compound	space group	theory	total magnetic moment per atom [Bohr magnetons per atom]
TiVO$_4$	Pmn2$_1$	PBE+U	0.2